Simulation summary

When the (100) surface of tetragonal Ga2Pt2Ba (space group P4/nmm) (film 6.7 angstroms in thickness) is calculated with r2SCAN, the work function is 3.44 eV.
When the (100) surface of orthorhombic NiNbTa (space group Fddd) (film 7.5 angstroms in thickness) is calculated with HSE06, the work function is 4.33 eV.
We ran r2SCAN on the (001) surface of monoclinic Ti4HfC2N3 (space group C2/m) (film 14.5 angstroms in thickness) and found that its work function is 3.74 eV.
When the (110) surface of tetragonal Al2RhRu2Nb (space group P4mm) (film 8.6 angstroms in thickness) is calculated with PBEsol, the work function is 4.68 eV.
When the (010) surface of monoclinic ZnIrZr2 (space group P21/m) (film 4.3 angstroms in thickness) is calculated with r2SCAN, the work function is 4.04 eV.
When the (100) surface of Hf2Zr3Rh3 (space group Immm) (8.5 Å film) is calculated with HSE06, the work function is 3.74 eV.
When a (10-11)-oriented film of Pt2B (approx. thickness 10 Å, Ni instead of the outermost Pt) is calculated with WC, the work function is 5.36 eV.
We ran PBEsol on the (100) surface of tetragonal InZr2Mg (space group I4/mmm) (film 6.5 angstroms in thickness) and found that its work function is 3.78 eV.
We ran rev-vdW-DF2 on the (100) surface of tetragonal Pd2Nb5 (space group I4/mmm) (film 6.6 angstroms in thickness) and found that its work function is 4.02 eV.
When the (010) surface of orthorhombic PdHfSi2 (space group Pmc21) (film 7.0 angstroms in thickness) is calculated with LDA, the work function is 3.14 eV.
We ran vdW-DF on the (101) surface of MoSi2-type AlAu2 (film 6.2 angstroms in thickness) and found that its work function is 4.44 eV.
When the (10-11) surface of rhombohedral AlGa2Ca4 (space group R-3m) (film 13.1 angstroms in thickness) is calculated with r2SCAN, the work function is 2.95 eV.
We ran LDA on the (110) surface of tetragonal hafnium monosulfide (space group I41md) (film 3.6 angstroms in thickness) (remark: doubtful) and found that its work function is 3.25 eV.
When a (101) film of Pt4Au (about 10 Å thick ({531} on the underlying cubic axes), with Pd for the outermost Pt) is calculated with PBEsol, the work function is 4.96 eV.
We ran r2SCAN on the (010) surface of monoclinic BiAuPtBaSb (space group P21/m) (film 9.6 angstroms in thickness) and found that its work function is 3.71 eV.
We ran HSE06 on the (101) surface of tetragonal ZnAu2Mg3 (space group P4/mmm) (film 9.4 angstroms in thickness) and found that its work function is 3.87 eV.
We ran AM05 on the (100) surface of TiRhPtZn (space group I-4m2) (10.0 Å film) and found that its work function is 4.24 eV.
We ran HSE06 on the (001) surface of orthorhombic InTiHf3 (space group Cmcm) (film 8.7 angstroms in thickness) and found that its work function is 3.98 eV.
We ran HSE06 on the (010) surface of monoclinic Nb2TaSc3C6 (space group C2/m) (film 4.8 angstroms in thickness) and found that its work function is 3.91 eV.
When a (001)-oriented film of Ga2V2Nb (film thickness ca. 10 Å, Miller indices {110} referred to the underlying tetragonal lattice) is calculated with PBEsol, the work function is 3.62 eV.
We ran HSE06 on the (110) surface of La2Fe2P2N (space group C2/m) (3.5 Å film) and found that its work function is 2.41 eV.
We ran r2SCAN on the (001) surface of orthorhombic SnAg6Au5 (space group Immm) (film 6.1 angstroms in thickness) and found that its work function is 4.60 eV.
When the (110) surface of tetragonal Pt4Sc5Mg (space group P4/mmm) (film 9.4 angstroms in thickness) is calculated with HSE06, the work function is 3.67 eV.
When the (100) surface of tetragonal InPd2Th2 (space group P4/mbm) (film 7.8 angstroms in thickness) is calculated with PBEsol, the work function is 3.29 eV.